First-principles data

rhombohedral LaFeO3, under uniaxial strain of -1% in the [0001] direction by r2SCAN meta-GGA -> net magnetic moment 0.98 μB per atom [experimental value: unstrained LaFeO3 (orthorhombic perovskite, Pnma): saturation moment per atom = 0.0088 μB (single crystal, in a saturating field, weak ferromagnetic moment of canted antiferromagnet, bulk)]
hexagonal TiN (P-6m2) by OFR2 -> net magnetic moment 0.33 μB per atom
Ba2MnZn2As2O2 (I4/mmm) by r²SCAN+SOC -> net magnetic moment 0.54 μB per atom
Sr2CoCu (R3m) by r2SCAN meta-GGA (remark: doubtful: the cell isn't fully relaxed) -> net magnetic moment 0.46 μB per atom
trigonal VPtS3Te (P3m1) by SCAN -> net magnetic moment 0.22 μB per atom
tetragonal Mn3Ge (I4/mmm), (100) in-plane biaxial strain of +0.5% by GGA-PBEsol (remark: not the ground state) -> net magnetic moment 1.17 μB per atom [experimental value: unstrained Mn3Ge (D0_22, I4/mmm): saturation moment per atom = 0.23 μB (298 K, composition Mn3.4Ge)]
tetragonal LaTiZnGe2 (I-4m2) by DFT-LDA -> net magnetic moment 0.00 μB per atom
RbCrTeS (Cm) by optB86b-vdW+U -> net magnetic moment 0.75 μB per atom
monoclinic VCrSe4 (P2/m) by HSE06 hybrid DFT -> net magnetic moment 0.57 μB per atom
rhombohedral KFe2IO6 (R3) by HISS -> net magnetic moment 0.00 μB per atom
orthorhombic CaFe2Si2 (Fmmm) by GGA-PBEsol -> net magnetic moment 0.27 μB per atom
tetragonal ZrMoSi6 (P4/mmm) by HISS -> net magnetic moment 0.09 μB per atom
cubic WIrTiAl (F-43m) by HISS -> net magnetic moment 0.51 μB per atom
tetragonal FeIr2Al3 (P4/mmm) by GGA-PBEsol -> net magnetic moment 0.01 μB per atom
MnSi4 (I4/mmm) by r2SCAN meta-GGA -> net magnetic moment 0.28 μB per atom
monoclinic MoI3 (C2/m) by HSE06 hybrid DFT -> net magnetic moment 0.00 μB per atom